Computed values

r²SCAN+SOC gives a neutral missing zinc atom (VZn) in HfRh₂Zn (P4/mmm) (32-atom cell) a mean density of states in a window of roughly ±0.4 eV centred on EF of 0.206 states/eV per atom.
WC gives MgIrZn2 (Fmmm) a mean density of states in a window of roughly ±0.4 eV centred on EF of 0.345 states/eV per atom.
HSE06 predicts that Al₆Au₂Pd (C2/m) has a mean density of states in a window of roughly ±0.4 eV centred on EF of 0.282 states/eV per atom.
PBEsol gives a neutral missing aluminum atom (VAl) (next to 6 Al, 7 Cu and 1 Ti) in Al₅Cu₇Ti (C2) (26-atom cell) a mean density of states in a window of roughly ±0.4 eV centred on EF of 0.457 states/eV per atom.